formula & case & theory & remark & ΔE$_{elec}$(singlet − triplet) [eV] \\
\hline
gaseous VH(OEt)3⁻ & triplet, anion of: triethoxohydridovanadium & PBE0-D3(BJ)//ωB97X-D3(BJ) & the singlet is spin-contaminated, so the true gap is probably about twice this & 0.50 \\